Calculated properties

Task: estimate the r2SCAN result for a (010) slab of La2NiSb (space group #62) (slab thickness = 4.5 Å).
Answer: WF 2.80 eV

Task: estimate the r2SCAN result for NaAgC2 (space group #123).
Answer: average volume per atom 18.3 Å3/atom

Q: What does HSE06 give for a (101) film of FePt4Pd (about 11 Å thick)?
A: The net magnetization is 0.89 Bohr magnetons per atom.

Q: What does MACE-MPA-0+D3(BJ) (machine-learned potential) give for Mg3Al2SiO8 (space group #8)?
A: The elastic-constant Debye temperature T_D is 655.2 K.

Task: estimate the r2SCAN result for a neutral Ag-on-Zn antisite (next to 4 Ag and 8 Zn) in Ag4Zn3 (space group I4/mmm) (35-atom cell, Zn-rich) (remark: doubtful).
Answer: defect formation energy 0.01 eV

Task: estimate the r2SCAN result for TiMn2O6 (space group P-31m) (remark: not the ground state).
Answer: unit-cell parameter a 4.788 Å, cell length c 4.307 Å, ρ 4.928 g/cc, mean nearest-neighbour (NN) spacing 1.894 Å and mean Mn–neighbor distance (6 nearest neighbors) 1.884 Å

Task: estimate the PBEsol result for Ca2Ni2GaC (space group Immm).
Answer: density of states N(E) averaged over approximately E_F ± 0.2 eV 0.433 states/eV per atom, G_Hill 38.36 GPa, modulus of elasticity (Hill average) 99.81 GPa, Poisson's ratio from the Hill-averaged bulk and shear moduli 0.301, aggregate compressional wave velocity V_P 5.517 km/s and S-wave velocity of the polycrystalline material 2.944 km/s

Q: What does LDA give for copper-site platinum (site 3 of 3) in PdCu6 (space group #166) (substituted fraction x = 1/24) (remark: doubtful: it includes the strain energy of another functional's geometry)?
A: The ΔE_sub is -0.49 eV.

Q: What does r2SCAN give for PtPd3Te8 (space group #164)?
A: The density of states N(E) averaged over approximately E_F ± 0.4 eV is 0.427 states/eV per atom.

Task: estimate the HSE06 result for iridium-site cadmium in L10 VIr (space group #123) (substituted fraction x = 1/16).
Answer: density of states N(E) averaged over approximately E_F ± 0.4 eV 0.549 states/eV per atom

Q: What does PET-OMat-S (machine-learned potential) give for Si2CSn (space group #10)?
A: The average volume per atom is 18.8 Å3/atom.

Task: estimate the r2SCAN result for tin-site bismuth in Ta3Sn (space group #123) (substituted fraction x = 1/8).
Answer: ΔE_sub 1.36 eV

Task: estimate the HISS result for a (010) slab of Ba2N2At (space group #15) (slab thickness = 6.6 Å).
Answer: density of states N(E) averaged over approximately E_F ± 0.2 eV 0.264 states/eV per atom

Q: What does Stillinger-Weber (force field) give for Cd3HgSe3S (space group #38)?
A: The G_Hill is 29.62 GPa, the modulus of elasticity (Hill average) is 75.50 GPa, the highest Γ-point phonon frequency of the simulation cell is 342.8 cm^-1, the ΔH_mix relative to Cd3HgS4 (Amm2) and Cd3HgSe4 (Amm2) is 1.709 meV atom⁻¹, the Poisson's ratio from the Hill-averaged bulk and shear moduli is 0.274 and the aggregate compressional wave velocity V_P is 3.921 km/s.

Q: What does r2SCAN give for a (100) slab of Mn4Co3Ni (space group #139) (slab thickness = 6.0 Å)?
A: The WF is 4.40 eV.

Task: estimate the r2SCAN result for palladium-site gold (next to 3 Pb and 6 Yb) in YbPdPb (space group #189) (dopant: Au, 16.7%) (remark: doubtful: the average over energy may be far from the value at the Fermi level itself, and can even change the other way).
Answer: density of states N(E) averaged over approximately E_F ± 0.4 eV 4.554 states/eV per atom

Task: estimate the SevenNet-0 (machine-learned potential) result for MoPt3Cu2 (space group #123).
Answer: bulk modulus B_0 225 GPa

Q: What does r2SCAN give for a neutral missing nitrogen atom (site 3 of 3) in Nb5MoC3N3 (space group #156) (supercell of 48 atoms)?
A: The density of states N(E) averaged over approximately E_F ± 0.4 eV is 0.367 states/eV per atom.

Task: estimate the r²SCAN+rVV10 result for a neutral missing yttrium atom (next to 3 In, 3 Sn and 2 Y) in Y10In3Sn3 (space group #189) (32 atoms per supercell, pure elements as reference).
Answer: defect formation energy 3.03 eV

Q: What does N12 give for CaRhN (space group #123)?
A: The density of states N(E) averaged over approximately E_F ± 0.2 eV is 0.461 states/eV per atom and the Fermi-surface average of v_F is 6.111 10⁵ m/s.

Q: What does r2SCAN give for ZrTi3N2 (space group #38)?
A: The density of states N(E) averaged over approximately E_F ± 0.4 eV is 0.488 states/eV per atom.

Task: estimate the PBEsol result for Cd substituting for Ga (site 1 of 3) in In2Ga5Sb7 (space group I-4m2) (1 in 10).
Answer: ΔE_sub 0.55 eV

Q: What does HSEsol give for the (11-20) surface of Pb2SeTe (space group R3m) (8.7 Å film)?
A: The electron affinity (EA) is 3.31 eV.

Q: What does r²SCAN+SOC give for a (010) slab of BaCaSn (space group #62) (slab thickness = 7.9 Å)?
A: The ionization potential is 3.09 eV.

Q: What does HSE06 give for the (100) surface of Ti3PdAl2 (space group Cmmm) (3.8 Å film) (remark: doubtful: it includes the strain energy of another functional's geometry)?
A: The specific surface energy is 1.94 J m⁻².

Q: What does rVV10 give for a sheet of Bi2Sb2S3Te3 (space group #6) (1L)?
A: The electron affinity (EA) is 4.86 eV.

Q: What does MACE-MPA-0 (machine-learned potential) give for a neutral In interstitial in SrInBi2 (space group P4/mmm) (32-atom cell, from the pure elements)?
A: The defect formation energy is 0.57 eV.

Task: estimate the PBEsol result for neutral hydrogen in an interstitial position in CaInVF6 (space group #149) (supercell of 27 atoms).
Answer: total spin magnetic moment of the cell 7 μB and largest local magnetic moment (spin contribution) 1.869 μB

Task: estimate the r²SCAN+D4 result for a sheet of SiTe (space group #36) (1L).
Answer: E_form 0.04 eV/atom

Q: What does HSE06 give for a (010) slab of Hf2PdSi2 (space group #12) (slab thickness = 7.8 Å)?
A: The WF is 4.28 eV.

Task: estimate the r²SCAN+SOC result for selenium-site phosphorus in Pd5Se2 (space group #2) (substituted fraction x = 1/8) (remark: doubtful: it includes the strain energy of another functional's geometry).
Answer: ΔE_sub -1.01 eV

Task: estimate the r2SCAN result for Hf4Cu4Sn2Si2As3P (space group #42).
Answer: average volume per atom 16.7 Å3/atom